Compound & Space group & Case & Method & Remark & Interatomic distance of the most elongated Sn-O neighbor pair at 10% strain in tension [Å] & Interatomic distance of the most elongated Sn-O neighbor pair at 12.5% strain in tension [Å] & Interatomic distance of the most elongated Sn-O neighbor pair at 15% strain in tension [Å] & Interatomic distance of the most elongated Sn-O neighbor pair at 17.5% strain in tension [Å] & Interatomic distance of the most elongated Sn-O neighbor pair at 20% strain in tension [Å] \\
\hline
tetragonal SnO$_{2}$ (tin oxide) & P4$_{2}$/mnm, No. 136 & rutile-type, pulled along [110] with all other stress components at zero & DFT-r2SCAN & past the first instability in r2SCAN & 2.306 & 2.384 & 2.467 & 2.556 & 2.644 \\